ordered BTe₀.₅Se₀.₅S (P1̄, No. 2) was studied in vdW-DF3-opt2 (remark: doubtful: it includes the strain energy of another functional's geometry), where its ΔHf equals -0.13 eV/atom. Within PET-OMat-S (machine-learned potential), TaNb₂WMo₄ (P2/m, No. 10) is found to have a ΔHf of -0.07 eV/atom. Na₂CdBr₄ (Cmmm, No. 65) was studied in PET-OMAD-S (machine-learned potential), where its ΔHf equals -1.37 eV/atom. GaAlSe₃ (Cmc2₁, No. 36) was studied in r²SCAN+D3(BJ), where its ΔHf equals -0.83 eV/atom.